Simulation summary

| formula | case | theory | remark | result |
|---|---|---|---|---|
| a Si dangling bond (backed by two C and one N) near the interface of nitrided SiO2 on 4H-SiC(11-20) | 0.6 Å into the 4H-SiC from interface 2, total charge 0, reaction: Si• + NH3 → Si-NH2 + H | HISS | one path at one site in one model; the bonds that change differ from those named; an end point may not be fully relaxed; not checked against measurements | forward barrier 1.82 eV; reverse barrier 0.76 eV; reaction energy (final less initial state) 1.06 eV |
| tetragonal (P42/nmc) Hf0.5Zr0.5O2 with Cd on 6.25% of the cation sites and compensating vacancies on 3.12% of the O sites | stress-free, one quasi-random Hf15Zr15Cd2O62 cell | HSE06 hybrid DFT | not checked against measurements; the tetragonal cell is distorted, and is tetragonal only on average | mean optical permittivity 4.52 |
| 4H-SiC(0001), with one H on each top Si atom | O atom (in OH; bonded to H, and to Si of the surface) of reacted atomic O (turned into OH (with H from the slab, on Si)), coverage 1.02 per nm² | r2SCAN ΔSCF on r2SCAN+rVV10 geometries | other products may be lower | core-level O 1s binding energy (from the vacuum level of the adsorbate-free surface, calibrated to one measured line) 537.35 eV |
| Ir_Al in Al₃Sc(111) (Al/Sc-terminated, site depth 2.5 Å) | - | RPBE on rescaled rev-vdW-DF2 geometries | the same calculation in rev-vdW-DF2 missed its lab check on pure metals | substitution energy (Ir taken from solid Ir, Al returned to solid Al) -0.86 eV; segregation energy (from the like site 4.9 Å deep, negative if this site is favored) 0.11 eV |
| RuH(PF₂)(PF₃)* dissociation into RuH(PF₃)* and PF₂* on Ru(0001) | - | r2SCAN+rVV10//rev-vdW-DF2 | the same calculation in rev-vdW-DF2 missed its lab check; the barrier may be too low, as DFT didn't follow the whole path; an earlier saddle may be higher | activation barrier from the adsorbed reactant 0.73 eV |
| amorphous ZrO2 | reaction Zr-O + H2O → Zr-OH + H-O of one molecule with one Zr-O bond, mean over 3 typical bonds | r2SCAN+rVV10 | barely checked against measurements; a learned potential made the glass; probably about 0.2 eV too low, to judge by coupled cluster on molecules; the search is unsure in glasses with a metal; at some sites the attacked bond doesn't fully break | transition-state energy (relative to the free gas and the empty glass) 1.55 eV |
| gas-phase reaction Si(tBu)F3 → SiF3 + tBu | - | ωB97M-V//PBE0-D3(BJ) | - | bond dissociation enthalpy at 298 K 389.5 kJ/mol; Gibbs energy of reaction at 298 K and 1 bar 329 kJ/mol; Gibbs energy of reaction at 500 K and 1 bar 287 kJ/mol; Gibbs energy of reaction at 700 K and 1 bar 247 kJ/mol |
| amorphous In-Ga oxide (In:Ga = 3:1) | In atom (neighbours O at 2.11, 2.19, 2.20, 2.22 and 2.40 Å; nearest metal In at 3.06 Å; 2.1 Å from the defect) with the most spin in its sphere at an O vacancy (charge +1; the missing O was bonded to 3 In and 1 Ga; nearest metals In at 2.1 Å, In at 2.1 Å, Ga at 2.4 Å, In at 2.6 Å and In at 3.6 Å) | LAK on r2SCAN geometries | a learned potential made the glass; it may ionize in a larger cell; this form is never the stable one in HSE06 | net s spin on the atom (in its PAW sphere) 0.079 electrons; net p spin on the atom (in its PAW sphere) 0.056 electrons; net d spin on the atom (in its PAW sphere) 0.007 electrons |
| the gas-phase dissociative electron attachment e⁻ + SnCl3(OMe) → SnCl2(OMe)⁻ + Cl | - | B2GP-PLYP-D3(BJ)//ωB97X-D3(BJ) | not checked against measurements | thermochemical threshold energy at 0 K -0.31 eV |
| (Y, Gd)-codoped Hf₀.₅Zr₀.₅O₂ in the antipolar Pbca structure (6.25% and 6.25% cation substitution, respectively, with compensating vacancies at 3.12% of O sites) | zero external stress, random alloy modelled by one Hf₁₄Zr₁₄Y₂Gd₂O₆₂ SQS | DFT (PBEsol) | not checked against measurements; 4f levels left out | computed band gap (counting any defect levels) 3.73 eV |
| MgZn2-type ScRu₂ | geometry optimized at the r²SCAN level | HSE06 + Boltzmann transport with a constant mean free path | the same calculation in r2SCAN missed its lab check; a component's sign depends on the scattering that is assumed; so anisotropic that a polycrystal's value can lie far from the mean | ordinary weak-field Hall coefficient at 295 K (negative if electron-like) (field along a) 1.86 ×10⁻¹⁰ m³/C; ordinary weak-field Hall coefficient at 295 K (negative if electron-like) (field along c) -1.76 ×10⁻¹⁰ m³/C; ordinary weak-field Hall coefficient at 295 K (negative if electron-like) (averaged over directions) 0.656 ×10⁻¹⁰ m³/C |
| P21/c HfO₂ with 25% Zr on the cation sublattice in a layered arrangement that sequentially fills neighboring cation planes normal to the polar-phase a axis | no applied stress or strain, modeled with a Hf₂₄Zr₈O₆₄ cell | HSE06 hybrid DFT | - | shortest edge of the pseudocubic cell 5.132 Å; middle edge of the pseudocubic cell 5.180 Å; longest edge of the pseudocubic cell 5.307 Å |